{"compound": "•N≡Si2Ga center near the Si3N4 interface with polar GaN surfaces", "system": "1.5 Å into the amorphous Si3N4 from interface 1, the Ga face, (0001), of GaN against Si3N4, total charge 0, reaction: N-H + H′2 → N-H′ + HH′", "method": "RPBE", "remark": "one path at one site in one model; not checked against measurements", "E(initial) w.r.t. isolated passivated site (q = 0) + gas-phase H2 [eV]": 1.23, "energy at the top of the reaction barrier, taking the isolated uncharged passivated site plus H2 in vacuum as zero [eV]": 2.64, "ΔE of the final state (reference: passivated site alone at q = 0 and free H2) [eV]": 1.23}
{"compound": "an O dangling bond (backed by one Si) near the interface of SiO2 on Si(001) (model 2)", "system": "3.4 Å into the amorphous SiO2 from interface 2, total charge 0, reaction: O-H + H′2 → O-H′ + HH′", "method": "HISS", "remark": "one path at one site in one model; the same calculation in HSE06 missed its lab check", "E(initial) w.r.t. isolated passivated site (q = 0) + gas-phase H2 [eV]": 0.34, "energy at the top of the reaction barrier, taking the isolated uncharged passivated site plus H2 in vacuum as zero [eV]": 3.15, "ΔE of the final state (reference: passivated site alone at q = 0 and free H2) [eV]": 0.33}